Calculated properties

We ran r2SCAN meta-GGA on tetragonal GeRu3(1 0 2) surface in P4/mmm, #123 (slab: large) and found that its DFT-r2SCAN adsorption energy of atomic fluorine is -0.34 eV.
When the (111) surface of TiAu in Cmcm is calculated with r2SCAN meta-GGA, the DFT-r2SCAN adsorption energy of atomic fluorine is -1.96 eV.
We ran r2SCAN meta-GGA on monoclinic AlNi2P in P2_1/c, #14 (remark: −1.63 eV and −1.82 eV on other faces) and found that its DFT-r2SCAN adsorption energy of atomic fluorine is -2.23 eV.
We ran r2SCAN meta-GGA on rhombohedral CZr3(0001) surface in R-3m, #166 and found that its DFT-r2SCAN adsorption energy of atomic fluorine is -3.36 eV.
When hexagonal CIr2W2(0001) surface in P6_3/mmc, #194 (slab: large) is calculated with r2SCAN meta-GGA, the DFT-r2SCAN adsorption energy of atomic fluorine is -0.28 eV.
We ran r2SCAN meta-GGA on Ti2BC in P21/m (slab: large) and found that its DFT-r2SCAN adsorption energy of atomic fluorine is -2.82 eV.
When tetragonal GaS2Sn3Te2Zr4(0 0 1) surface in P-42m, #111 (slab: large) is calculated with r2SCAN meta-GGA, the DFT-r2SCAN adsorption energy of atomic fluorine is -0.80 eV.
We ran r2SCAN meta-GGA on epsilon-CoSi and found that its DFT-r2SCAN adsorption energy of atomic fluorine is -1.20 eV.
When the (0001) surface of Zr13Nb6C18O2 in R-3m (slab: large) is calculated with r2SCAN meta-GGA, the DFT-r2SCAN adsorption energy of atomic fluorine is 0.82 eV.
We ran r2SCAN meta-GGA on orthorhombic AgCu6O8(0 1 0) surface in Pmn2_1, #31 and found that its DFT-r2SCAN adsorption energy of atomic fluorine is 0.65 eV.
We ran r2SCAN meta-GGA on tetragonal Ir3Ti2(0 0 1) surface in I4/mmm, #139 (slab: large) and found that its DFT-r2SCAN adsorption energy of atomic fluorine is -0.11 eV.
When orthorhombic IrNiPt2Ru3(1 0 0) surface in Pnma, #62 is calculated with r2SCAN meta-GGA, the DFT-r2SCAN adsorption energy of atomic fluorine is 0.96 eV.